Within r2SCAN+rVV10 with HSE06 band edges, the HfS$_2$/MoTe$_2$ vdW heterojunction (remark: this method failed a lab check: barrier for holes) is found to have a band offset VBM(MoTe$_2$) − VBM(HfS$_2$) of 1.68 eV.

the ML ZrSe$_2$/PtTe interface was studied in r2SCAN+rVV10, where its energy per unit area to separate the interface into unrelaxed slabs equals 0.304 J/m2, its interface distance d equals 3.38 Å, its contact work function equals 4.78 eV and its vacuum level with the sheet relative to that without it equals 0.422 eV.

I-42d CdSiAs2(101) on F-43m InP(110) was studied in r2SCAN+rVV10 with HSE06 band edges, where its band offset VBM(CdSiAs$_2$) − VBM(InP) equals 0.496 eV and its band offset CBM(CdSiAs$_2$) − CBM(InP) equals 0.568 eV.

P42/nmc Zn3P2(100) on Pm-3m BaSnO3(110), fit 2 was studied in r2SCAN+rVV10 with HSE06 band edges, where its band offset VBM(Zn$_3$P$_2$) − VBM(BaSnO$_3$) equals 2.97 eV and its band offset CBM(Zn$_3$P$_2$) − CBM(BaSnO$_3$) equals 1.56 eV.

TaB$_2$ (10$\bar{1}$1) deposited on Ge$_3$N$_4$ (10$\bar{1}$0) was studied in r2SCAN+rVV10, where its shortest nearest-neighbour distance across the interface equals 1.97 Å and its potential step due to the interface dipole equals -0.0395 eV.

Within DFT-r2SCAN, Y2Cr2C3 (space group C2/m) is found to have a work of adhesion W$_{ad}$ on Al(111) (r2SCAN) of 1.75 J/m2, a specific interfacial energy in contact with aluminum (111) using the r2SCAN functional of 0.70 J/m2 and a r2SCAN wetting ratio with Al(111) of 0.928.

LaOBr (001) deposited on MoSe$_2$ (0001) was studied in r2SCAN+rVV10, where its W$_{sep}$ equals 0.243 J/m2, its shortest nearest-neighbour distance across the interface equals 3.72 Å and its potential step due to the interface dipole equals 0.00242 eV.

HfSeS on HfS2 was studied in HSE06 with r2SCAN's spin-orbit shift, where its computed E$_g$(HfS$_2$) equals 2.01 eV and its computed E$_g$(HfSeS) equals 1.41 eV.

Within r2SCAN with hybrid band edges, Al$_{0.9}$Tm$_{0.1}$O$_{1.5}$ deposited on 4H-SiC (remark: a learned potential made the glass; 4f levels left out) is found to have a hole barrier height of 2.89 eV.

Within r2SCAN+rVV10, Fd-3m YPt2(111) on Pbcm PbO(100) is found to have a shortest nearest-neighbour distance across the interface of 2.22 Å and a potential step due to the interface dipole of 0.782 eV.

Within DFT-HSE06, Cd3Te2S (space group P3m1) is found to have a HSE06 hole complexity factor of 1.8, a smallest eigenvalue of the HSE06 hole effective mass tensor of 0.21 m_e, a m$_h$* in the heaviest direction (HSE06) of 4.78 m_e, a minimum same-k energy spacing between the topmost valence band and the next near the valence band maximum in HSE06 of 0.33 eV, an assured HSE06 complexity factor for holes of 1.8 and an assured m*$_{DOS}$,h (HSE06) of 0.46 m_e.

Within DFT-r2SCAN, the InGaP$_2$ (110)–Cd interface is found to have a specific interface energy γ$_i$ of 0.545 J/m2.

AlGaAs$_2$ (112) [zincblende (110)] on a hexagonal GaN (11$\bar{2}$0) substrate was studied in r2SCAN+rVV10 with HSE06 band edges, where its band offset VBM(AlGaAs$_2$) − VBM(GaN) equals 1.35 eV and its band offset CBM(AlGaAs$_2$) − CBM(GaN) equals -0.102 eV.

Within HSE06 with spin–orbit coupling, Hg0.0625Mg0.9375S/MgS on GaAs(110) is found to have a band offset CBM(MgS) − CBM(Hg$_{0.0625}$Mg$_{0.9375}$S) of 0.472 eV, a band offset VBM(Hg$_{0.0625}$Mg$_{0.9375}$S) − VBM(MgS) of 0.268 eV, a computed E$_g$(Hg$_{0.0625}$Mg$_{0.9375}$S) of 3.79 eV and a computed E$_g$(MgS) of 4.53 eV.

Within r2SCAN+rVV10 with HSE06 band edges, CuGaO$_2$ (01$\bar{1}$2) on a monoclinic Ga$_2$O$_3$ (100) substrate is found to have a band offset VBM(CuGaO$_2$) − VBM(Ga$_2$O$_3$) of 2.49 eV and a band offset CBM(CuGaO$_2$) − CBM(Ga$_2$O$_3$) of 0.763 eV.

ordered CdTe$_{0.5}$Se$_{0.5}$ (space group P$\bar{4}$m2, no. 115) was studied in DFT-HSE06, where its computed E$_g$^dir equals 1.36 eV and its computed band gap in the presence of spin-orbit coupling equals 1.11 eV.

ZnSe (110) on a ZnAl$_2$O$_4$ (110) substrate was studied in r2SCAN+rVV10 with HSE06 band edges, where its band offset VBM(ZnSe) − VBM(ZnAl$_2$O$_4$) equals 2.67 eV and its band offset CBM(ZnSe) − CBM(ZnAl$_2$O$_4$) equals -1.03 eV.

Within r2SCAN+rVV10 with HSE06 band edges, P63mc AlN(10-10) on Pn-3m Ag2O(100) is found to have a band offset VBM(AlN) − VBM(Ag$_2$O) of -0.386 eV and a band offset CBM(AlN) − CBM(Ag$_2$O) of 4.23 eV.

Within r2SCAN+rVV10, ZnTe (100) deposited on AlN (10$\bar{1}$0) is found to have a W$_{sep}$ of 0.843 J/m2, a shortest nearest-neighbour distance across the interface of 1.98 Å and a potential step due to the interface dipole of 0.416 eV.

Within HSE06 with spin–orbit coupling, the GaAs–Al$_{0.3125}$Ga$_{0.6875}$As$_{0.75}$P$_{0.25}$ heterointerface, strained to AlAs (001) is found to have a band offset CBM(Al$_{0.3125}$Ga$_{0.6875}$As$_{0.75}$P$_{0.25}$) − CBM(GaAs) of 0.332 eV, a band offset VBM(GaAs) − VBM(Al$_{0.3125}$Ga$_{0.6875}$As$_{0.75}$P$_{0.25}$) of 0.249 eV, a computed E$_g$(GaAs) of 1.27 eV and a computed E$_g$(Al$_{0.3125}$Ga$_{0.6875}$As$_{0.75}$P$_{0.25}$) of 1.85 eV.

RuAs$_2$ (001) on a rhombohedral MoS$_2$ (0001) substrate was studied in r2SCAN+rVV10 with HSE06 band edges, where its band offset VBM(RuAs$_2$) − VBM(MoS$_2$) equals 0.0271 eV and its band offset CBM(RuAs$_2$) − CBM(MoS$_2$) equals -0.386 eV.

Within r2SCAN+rVV10 with HSE06 band edges, the AlB2-type YSi$_2$ (10$\bar{1}$1)/Ag$_5$SbS$_4$ (010) contact (remark: this method failed a lab check: a barrier's change between two metals on one substrate) is found to have an electron Schottky barrier of 0.490 eV and a hole Schottky barrier of 0.990 eV.

Fm-3m TiN(100) on C2/m BiSe2(100) was studied in r2SCAN+rVV10 with HSE06 band edges (remark: this method failed a lab check: a barrier's change between two metals on one substrate), where its hole Schottky barrier equals 0.565 eV.

Within DFT-r2SCAN, the ZnTe (001)–NiSi interface is found to have a specific interface energy γ$_i$ of 1.57 J/m2.